Computed values

Calculations on V₅Pd (No. 65) (at p = 1.5 GPa) with hybrid DFT (HSE06) yield a calculated band-gap energy of 0.00 eV.

Calculations on InGaSTe2 (Cc) with DFT (LDA) yield a cell volume per atom of 29.5 Å³/atom.

Calculations on RbAgH₃ (No. 139) (at the lattice parameters of KAgH₃) with DFT-PBEsol yield a lowest zone-center optical phonon frequency (negative if imaginary) of 85.73 cm-1.

With DFT-PBEsol, we obtain for AgAu2TeSe3Br (Cm) a calculated band-gap energy of 0.56 eV.

Calculations on CuIr3 (Cmmm) with MS1 yield a density of states within about 0.4 eV of the Fermi energy of 1.302 states/eV per atom.

Calculations on Ba2SrCa7Zn2 (I4mm) with PET-OMat-S (machine-learned potential) yield a lowest zone-center optical phonon frequency (negative if imaginary) of 34.06 cm-1.

With WC, we obtain for NiSi2 (Fm-3m) (-1.5% biaxial strain in the (110) plane) a density of states within about 0.2 eV of the Fermi energy of 0.296 states/eV per atom and an average band velocity magnitude at EF of 6.332 10⁵ m/s.

With optB88-vdW, we obtain for SrMg₄InPd₂ (No. 71) (remark: doubtful: it includes the strain energy of another functional's geometry) an E_form of -0.49 eV atom⁻¹.